Calculated properties

Q: What does rev-vdW-DF2 give for the decomposition of surface-bound SiH3N(CH3)2 to surface-bound N(CH3)2 and SiH3 on silicon-terminated TaSi2(10-12) (remark: the saddle has no imaginary mode on a rigid slab)?
A: The r(N···Si) of the scissile bond in the transition structure is 2.57 Å, the Bader charge on the adsorbate in the transition state (net) is -1.08 e and the zero-point energy contribution to the forward activation barrier is -0.08 eV.

Task: estimate the rev-vdW-DF2 result for SiFN(CH3)2* → N(CH3)2* + SiF* on the Si-terminated C49-TiSi2(021) surface (a < c < b).
Answer: r(N···Si) of the scissile bond in the transition structure 2.40 Å, imaginary frequency of the transition state (magnitude, rigid slab) 138 cm⁻¹, Bader charge on the adsorbate in the transition state (net) -0.80 e and zero-point energy contribution to the forward activation barrier -0.05 eV

Task: estimate the rev-vdW-DF2 result for the reaction SiN* → N* + Si* on Si-terminated MnP-type RhSi(011) (axes b < a < c).
Answer: r(N···Si) of the scissile bond in the transition structure 2.45 Å, imaginary frequency of the transition state (magnitude, rigid slab) 213 cm⁻¹, Bader charge on the adsorbate in the transition state (net) -1.12 e and zero-point energy contribution to the forward activation barrier -0.04 eV

Q: What does rev-vdW-DF2 give for the splitting of adsorbed SiI2N(C(CH3)(NCH3))(CH3) into surface-bound SiI2 and N,N'-dimethylacetamidinate fragments on the CoSi(100) face terminated by both cobalt and silicon (Me-amd: N,N'-dimethylacetamidinate) (remark: further bonds break past the saddle)?
A: The r(N···Si) of the scissile bond in the transition structure is 2.37 Å, the imaginary frequency of the transition state (magnitude, rigid slab) is 71 cm⁻¹, the Bader charge on the adsorbate in the transition state (net) is -0.51 e and the zero-point energy contribution to the forward activation barrier is -0.04 eV.

Q: What does rev-vdW-DF2 give for the splitting of adsorbed SiH3N(C(CH3)(NCH3))(CH3) into surface-bound SiH3 and N,N'-dimethylacetamidinate fragments on the CsCl-type RuSi(110) face terminated by both ruthenium and silicon (Me-amd: N,N'-dimethylacetamidinate) (remark: it probably has a faster way to split)?
A: The r(N···Si) of the scissile bond in the transition structure is 2.58 Å, the imaginary frequency of the transition state (magnitude, rigid slab) is 161 cm⁻¹, the Bader charge on the adsorbate in the transition state (net) is -0.27 e and the zero-point energy contribution to the forward activation barrier is -0.05 eV.